Calculations on Ag1 Ti4 in R3̄m (on the lattice of AgAl4) with r2SCAN yield a mean distance to the nearest neighbour of 2.765 Å and a mean distance from the Ti site to its 12 nearest neighbours of 2.834 Å.
Calculations on H1 In1 O3 Te1 in P1̄ with PBEsol yield a calculated smallest direct gap of 1.853 eV.
Calculations on Mo1 Si1 Zr1 in Pnma (+1.5% biaxial strain in the (001) plane) with r2SCAN yield a lattice constant a of 7.094 Å, a lattice constant b of 3.577 Å, a lattice constant c of 8.145 Å, a density of 6.917 g/cm³, a mean distance to the nearest neighbour of 2.619 Å and a shortest distance from Zr to its first shell of neighbours of 2.781 Å.
Calculations on Zr2ScFe2Cu in I4mm with PET-OMAD-S (machine-learned potential) yield a volume of 15.6 Å³ per atom.